| Formula | Symmetry | observed | Functional | Formation energy [eV per atom] |
|---|---|---|---|---|
| AuZn$_{2}$SbO$_{6}$ | P2$_{1}$/c, No. 14 | - | r²SCAN+rVV10 | -1.18 |
| iron(II,III) oxide | R$\bar{3}$, No. 148 | Fe3O4 (Fd-3m): formation enthalpy = -1118.4 kJ/mol, or -1.6559 eV/atom | hybrid DFT (HSE06) | -1.70 |